* Ca$_2$Al$_2$Se$_5$ [P$\bar{3}$m1, no. 164]: HSE06 theoretical energy band gap 1.7 eV
* Sc$_4$MnRh$_5$ [P4/mmm, no. 123]: r²SCAN density of states at the Fermi level 0.24 per eV per atom
* In$_2$Se$_3$ [Imm2, no. 44]: r2SCAN+rVV10 elastic stiffness C44 20.5 GPa, elastic stiffness C55 22.2 GPa, elastic stiffness C66 6.1 GPa
* Ba$_2$Ta$_2$O$_7$ [Imma, no. 74]: HSE06 theoretical energy band gap 4.5 eV
* BaMg$_3$Zn$_2$ [P6/mmm, no. 191]: r²SCAN resistivity–mean free path product along the worst axis 33.3 ×10⁻¹⁶ Ω m²
* C8H4Br6 [C2/c]: r2SCAN+rVV10 elastic stiffness C46 2.5 GPa
* Ca3Bi2 [P-3m1]: r2SCAN+rVV10 shifted to the HSE06 gap refractive index at 589 nm (E ⊥ c) 4.54, n$_c$(589 nm) 4.70
* YRhBi [P-62m]: r²SCAN shear modulus G 44.4 GPa, E 117 GPa, Poisson ratio 0.31, ρ 9.97 g/cc, bulk modulus B 104 GPa, universal elastic anisotropy index 0.11
* Tl$_2$Sc$_2$TeS$_6$ [C2/m, no. 12]: r2SCAN+rVV10 density of states effective mass for electrons 0.79 m_0, CB effective density of states at room temperature 1.8e+19 cm^-3, energy of the next conduction band above the lowest one 0.58 eV, hole mass 0.83 m_0, hole DOS mass m$_{dh}$ 2.1 m_0, N$_v$ at room temperature 7.4e+19 cm^-3
* FrTlPb [Cm]: r²SCAN shortest Pb–Pb distance 3.16 Å, shortest Tl–Pb bond length 3.24 Å, shortest Fr–Tl bond length 3.96 Å, shortest Fr–Pb bond length 4.05 Å
* Sr$_4$MgFe$_3$O$_{12}$ [Im$\bar{3}$m, no. 229]: r2SCAN+U imaginary part of the interband dielectric function at 3 eV 8.2, imaginary part of the interband dielectric function at 5 eV 1.7
* La$_2$Au$_{15}$Sn$_2$ [R$\bar{3}$m, no. 166]: r²SCAN C$_{abs}$/V of a small sphere in water (400–700 nm) 20 μm²/μm³, C$_{abs}$/V of a small sphere in water (700–1350 nm) 5.0 μm²/μm³
* PtTe$_2$Br [C2/m, no. 12]: r2SCAN+rVV10 ΔE$_f$ -0.4 eV/atom
* Ca6Ga2O [P21/c]: r²SCAN elastic stiffness C46 -0.3 GPa
* CaGaIO$_6$ [P$\bar{3}$1c, no. 163]: r²SCAN n(O 2p) per atom summed over filled states 5.0, barycentre of the filled part of the O 2p band referenced to the valence band edge E$_v$ -2.07 eV
* Co$_3$Rh [P6$_3$/mmc, no. 194]: r²SCAN reflectivity for light of wavelength 450 nm 69 %, reflectivity for light of wavelength 550 nm 70 %, reflectivity for light of wavelength 633 nm 68 %, reflectivity for light of wavelength 650 nm 68 %
* AgCuSe [Cmcm]: r²SCAN silver electric field gradient (V$_{zz}$) -13.7 ×10²¹ V/m², silver electric field gradient (EFG) asymmetry parameter 0.16, copper electric field gradient (V$_{zz}$) 8.97 ×10²¹ V/m², copper electric field gradient (EFG) asymmetry parameter 0.26, magnitude of the Cu quadrupole coupling constant 47.7 MHz, highest NQR transition frequency for Cu 24.1 MHz
* SrCu$_2$Se$_2$ [Fddd, no. 70]: r2SCAN shifted to the HSE06 gap RI (long-wavelength limit) 2.78, ε$_{inf}$ 7.71, index of refraction at 589 nm 3.14, birefringence Δn at long wavelengths 0.176, optical anisotropy Δn (589 nm) 0.358, direct optical absorption onset E$_{onset}$ at 1 μm⁻¹ 1.70 eV
* Cs2IBr [R-3m]: r2SCAN+rVV10 magnitude of the I quadrupole coupling constant 27.7 MHz, highest NQR transition frequency for I 8.31 MHz, bromine electric field gradient (V$_{zz}$) -0.84 ×10²¹ V/m², bromine electric field gradient (EFG) asymmetry parameter 0.00, magnitude of the Br quadrupole coupling constant 6.25 MHz, highest NQR transition frequency for Br 3.12 MHz
* Th$_4$PSe$_2$S [P2/m, no. 10]: r2SCAN+rVV10 DOS at the Fermi level (SOC included) 0.57 per eV per atom
* LuTa$_3$O$_9$ [Pnma, no. 62]: r²SCAN c-axis hole mass m$_h$,c 2.1 m_0, a-axis hole effective mass 2.5 m_0, hole effective mass along b 2.9 m_0
* C₁₄H₈AgN₅ [C2/c, #15]: r2SCAN+rVV10 E$_{hull}$ 308 meV/atom, E$_{coh}$ 5.33 eV/atom, ρ 1.98 g/cc
* BaCu3Rh4O12 [Im-3]: r²SCAN theoretical energy band gap 0.0 eV
* SrZnPdF6 [P312]: r2SCAN shifted to the HSE06 gap direct optical absorption onset E$_{onset}$ at 1 μm⁻¹ 4.73 eV, theoretical energy difference ΔE (absorption onset minus band gap) 0.58 eV, direct optical absorption onset E$_{onset}$ at 10 μm⁻¹ 5.96 eV, direct-transition absorption coefficient α(589 nm) 0.00 per μm, photovoltaic efficiency limit of a 0.5 μm film from direct optical transitions 0.0 %
* Sc$_2$I$_2$Br [C2/m, no. 12]: r2SCAN+rVV10 shifted to the HSE06 gap theoretical energy difference ΔE (absorption onset minus band gap) 0.25 eV, direct optical absorption onset E$_{onset}$ at 10 μm⁻¹ 1.52 eV, direct-transition absorption coefficient α(589 nm) 20 per μm, photovoltaic efficiency limit of a 0.5 μm film from direct optical transitions 24.1 %
* alpha-Sr$_2$CrO$_4$: r2SCAN+U largest sphere-integrated spin magnetic moment 1.67 μ_B
* Ni$_6$GaGe [P4/mmm, no. 123]: r²SCAN gallium electric field gradient (V$_{zz}$) -0.01 ×10²¹ V/m², germanium electric field gradient (V$_{zz}$) -0.18 ×10²¹ V/m², germanium electric field gradient (EFG) asymmetry parameter 0.00, magnitude of the Ge quadrupole coupling constant 0.837 MHz, highest NQR transition frequency for Ge 0.139 MHz
* Ta$_2$TeSe$_2$ [P2$_1$/m, no. 11]: r²SCAN elastic stiffness C11 124 GPa, elastic stiffness C12 36.9 GPa, elastic stiffness C13 49.6 GPa, elastic stiffness C22 127 GPa, elastic stiffness C23 60.4 GPa, elastic stiffness C33 125 GPa
* Cu$_3$AgZn$_2$ [C2/m, no. 12]: r²SCAN C$_{abs}$/V of a small sphere in water (400–700 nm) 27 μm²/μm³, C$_{abs}$/V of a small sphere in water (700–1350 nm) 0.63 μm²/μm³
* RbBaHgBr$_5$ [C2/c, no. 15]: r2SCAN+rVV10 ΔE$_f$ -1.6 eV/atom
* Y$_3$Pt$_4$Ge$_6$ [P2$_1$/m, no. 11]: r²SCAN n(Y 4d) per atom summed over filled states 2.1, yttrium 4d band centre (filled states only, Fermi level at zero) -2.89 eV, n(Pt 5d) per atom summed over filled states 8.9, platinum 5d band centre (filled states only, Fermi level at zero) -4.39 eV, n(Ge 4s) per atom summed over filled states 1.4, germanium 4s band centre (filled states only, Fermi level at zero) -9.28 eV
* Y$_2$NiSn [P2$_1$/m, no. 11]: r²SCAN Y-4d N(E$_F$) per eV per Y atom 0.40, Ni-3d N(E$_F$) per eV per Ni atom 0.22, Sn-5s N(E$_F$) per eV per Sn atom 0.010, Sn-5p N(E$_F$) per eV per Sn atom 0.25